crystal  symmetry  system  method  result  expt.
1T-PtSe2  P-3m1  at 2 GPa  rev-vdW-DF2  density of states within about 0.2 eV of the Fermi level 0.242 states/eV per atom  -
BiNa₆P  P6̄m2, No. 187  (0001) biaxial strain, ε = +1.5%  PBEsol  lattice constant a 5.260 Å; lattice constant c 9.177 Å; density 2.854 g/cm³; mean distance to the nearest neighbour 2.959 Å; shortest distance from Bi to its first shell of neighbours 3.037 Å; longest distance from Bi to its first shell of neighbours 3.473 Å  -
YMn4Ga8  I4/mmm  -  PBE  lattice constant a 8.797 Å; lattice constant c 5.212 Å  -
BCoFe  Ima2, No. 46  (001) biaxial strain, ε = -2%  PBE  net magnetic moment 1.0 μB per atom  -
AuBiSeTe  P3m1, No. 156  under an applied pressure of 2 GPa  PBE  volume 31 Å³ per atom  -
ordered Ba₀.₅Sr₀.₅TiO₃  Amm2, No. 38  (010) biaxial strain, ε = +1%  CHGNet 0.3.0+D3(BJ) (machine-learned potential)  volume 13 Å³ per atom  -
ordered Cu₂Sb₀.₂₅As₀.₇₅  Amm2, No. 38  (010) biaxial strain, ε = +1%  r2SCAN  lattice constant a 3.860 Å; lattice constant b 7.615 Å; lattice constant c 11.99 Å; density 8.056 g/cm³; mean distance to the nearest neighbour 2.504 Å; shortest distance from Cu to its first shell of neighbours 2.488 Å  -
ThCr2Si2-type BaPd2As2  I4/mmm  on the lattice of BaCu2As2  PBE  mean distance to the nearest neighbour 2.704 Å; mean distance from the Pd site to its 4 nearest neighbours 2.531 Å  -
O₄PdPr₂  I4/mmm, No. 139  -  CHGNet 0.3.0 (machine-learned potential)  bulk modulus 119 GPa  -
2H-SSeW  -  (0001) biaxial strain, ε = -1%  rev-vdW-DF2  energy relative to the unstrained cell 3.293 meV/atom; mean in-plane stress, positive in tension -2.672 GPa  -
BeP₂SSc₂  P6̄m2, No. 187  under an applied pressure of 1.5 GPa  r2SCAN  hole mass (harmonic mean over directions) 0.414 m_e  -
Cr₄O₇Sr  C2/c, No. 15  -  PBE+U  net magnetic moment 1.0 μB per atom  -
ordered Zn₀.₇₅Cd₀.₂₅S₀.₅Se₀.₂₅Te₀.₂₅  Cm, No. 8  (001) biaxial strain, ε = +1%  PBEsol  energy relative to the unstrained cell 1.333 meV/atom; mean in-plane stress, positive in tension 1.020 GPa  -
rhenium(VI) oxide  P6₃22, No. 182  (0001) biaxial strain, ε = -1.5%  RPBE  calculated band gap 0.0 eV  unstrained ReO3 (phase not stated): band gap 0 eV (metallic, no gap)
Bi2PbSnO6  Pmm2  -  PBEsol  mean electron effective mass 0.57 electron masses  -
α-elemental tin  Fd3̄m, No. 227  -  revTPSS  bulk modulus 42 GPa  bulk modulus 42.6 GPa (α (diamond cubic))